Calculated properties

formula	system	functional	remark	result
amorphous SiO2 with 4.1 OH per nm²	reaction O-H* + (O)2AlEt* → (O)3Al* + C2H6 (later ligand exchange; following O-H* + AlEt3 → O-AlEt2* + C2H6 and then O-H* + O-AlEt2* → (O)2AlEt* + C2H6; the grafted Al is bonded to two O of the surface), 1.45 nm² cell	transition-state theory on r²SCAN+rVV10	this method missed its lab check on barriers; may be largely strain; one patch of a glass that a learned potential made	base-10 logarithm of the barrier-crossing rate constant in s⁻¹ at 100 °C -3.6; base-10 logarithm of the barrier-crossing rate constant in s⁻¹ at 200 °C -0.2; base-10 logarithm of the barrier-crossing rate constant in s⁻¹ at 300 °C 2.1; base-10 logarithm of the barrier-crossing rate constant in s⁻¹ at 400 °C 3.6
Si(001)-(2×1) with SB steps having rebonded edges and H passivation away from the reaction site	reaction Si2H6(g) → SiH3* + SiH3* (dissociative adsorption) at the two atoms of the upper terrace's last dimer (bare Si and bare Si), 4.73 nm² surface cell	transition-state theory on HSE06-D3(BJ)//r²SCAN+rVV10 with a ωB97M-V cluster correction	r2SCAN+rVV10 missed its lab check on barriers	log₁₀ of the first-order rate constant for reaction from the adsorbed state, in s⁻¹, at 800 °C 9.4; log₁₀ of the first-order rate constant for reaction from the adsorbed state, in s⁻¹, at 1000 °C 9.8
clean Si(001)-2×1 with a single Ge atom immediately beneath the site	reaction SiH2Cl2(g) → SiHCl2* + H* (dissociative adsorption) at the two atoms of one dimer (bare Si and bare Si), 2.36 nm² surface cell	transition-state theory on rev-vdW-DF2//r²SCAN+rVV10	r2SCAN+rVV10 missed its lab check on barriers	log₁₀ of the first-order rate constant for reaction from the adsorbed state, in s⁻¹, at 800 °C 10.5; log₁₀ of the first-order rate constant for reaction from the adsorbed state, in s⁻¹, at 1000 °C 10.7
4H-SiC(0001) passivated with hydrogen except at the sites involved	reaction CH3* + H* → CH2* + H2(g) (elimination from an adsorbed fragment; the group's H leaves with the other site's H, and its C atom bonds to that site) at two neighbouring top atoms (Si-CH3 and Si-H), 0.98 nm² supercell	transition-state theory on HSE06-D3(BJ)//r²SCAN+rVV10 with a ωB97M-V cluster correction	not checked against measurements	common logarithm of the barrier-crossing rate coefficient in s⁻¹ at 1100 °C -1.2; common logarithm of the barrier-crossing rate coefficient in s⁻¹ at 1350 °C 1.1; common logarithm of the barrier-crossing rate coefficient in s⁻¹ at 1600 °C 2.7
NH2/NH-terminated β-Si3N4(0001) (6.0 NH2 nm⁻², 6.0 NH nm⁻²)	reaction N-H* + AlEt3 → N-AlEt2* + C2H6 (first ligand exchange), 1.50 nm² surface cell	transition-state theory on r²SCAN+rVV10	this method missed its lab check on barriers	log₁₀ of the first-order rate constant for reaction from the adsorbed state, in s⁻¹, at 100 °C -1.5; log₁₀ of the first-order rate constant for reaction from the adsorbed state, in s⁻¹, at 200 °C 1.5; log₁₀ of the first-order rate constant for reaction from the adsorbed state, in s⁻¹, at 300 °C 3.4; log₁₀ of the first-order rate constant for reaction from the adsorbed state, in s⁻¹, at 400 °C 4.8